crystal	symmetry	case	functional	remark	result
AuO2F6	P-1	at 2 GPa	SCAN+rVV10	-	magnetic moment 0.1 μB/atom
RbVOBr3Cl	P1	-	PET-OMat-S (machine-learned potential)	doubtful: it relaxed to a cell whose proportions differ from the given one's by over 8%	volume 33 Å³/atom
In6P3BiSb2	P3m1	-	GGA-PBEsol	-	bulk modulus 49 GPa
Al3InSe4	Pm-3m	-	optB88-vdW	doubtful	density of states within about 0.2 eV of the Fermi level 0.533 states/eV per atom
CsNaZnS2	I-4m2	-	r²SCAN	without LO-TO splitting	highest zone-center phonon 355 cm-1
CdHgS2	R3m	at 4.5 GPa	HSE	-	lattice constant a 4.088 Å; lattice constant c 39.97 Å; density 6.495 g/cm³; mean distance to the nearest neighbour 2.500 Å; shortest distance from Cd to its first shell of neighbours 2.495 Å; longest distance from Cd to its first shell of neighbours 2.498 Å
KAgZn3SO3	Cm	-	r²SCAN	-	highest zone-centre vibration of the computed cell 628.6 cm⁻¹
MgSnTe2	P3m1	-	GGA-PBEsol	-	calculated smallest direct gap 1.304 eV
Ba3SrO4	Pm-3m	+1.5% shear strain between [110] and [001]	r²SCAN	-	lowest optical phonon at the zone centre (negative if imaginary) -80.54 cm⁻¹; mean electronic relative permittivity 3.801; long-wavelength refractive index (mean over directions) 1.950
ZrTi3N4O2	Cm	-	GGA-PBEsol	doubtful	electron effective mass 0.70 m_e
KNaLi2Se2	P4mm	-	r2SCAN0	-	calculated band gap 4.2 eV
In5PAs2Sb2	C2/m	+4.5% shear strain between [001] and [010]	PET-MAD-S 1.6 (machine-learned potential)	-	energy relative to the unstrained cell 5.075 meV/atom; shear stress 1.424 GPa
Ga2AlNAs2	I-4m2	at 5 GPa	GGA-PBEsol	-	volume 18 Å³/atom
CaScSb	P4/nmm	-	r²SCAN	doubtful	resistivity from phonons at 300 K (in the basal plane) 86.09 μΩ cm; resistivity from phonons at 300 K (along c) 90.46 μΩ cm; electron-phonon coupling constant λ 0.297; electrons' mean free path at 300 K 5.153 nm
TaRu5Al4	P4/mmm	-	BLYP	-	volume 15 Å³/atom
K2Pt3Se4	Fmmm	-	GGA-PBEsol	-	transverse speed of sound in a polycrystal 1.024 km/s; elastic Debye temperature 116.5 K